| Crystal | Space group | Functional | Remark | Result |
|---|---|---|---|---|
| Pb2HfGeO8 | #35 | r2SCAN meta-GGA | - | hole mass (harmonic mean over directions) 1.857 m_e |
| SnRuLa | #129 | GGA-PBEsol | - | formation energy -0.53 eV/atom |
| H5NBr2 | #44 | rVV10 | - | volume 15.8 Å³/atom |
| Cu4Sb | I4/m | SOGGA | without LO-TO splitting | highest zone-center phonon 199 cm-1 |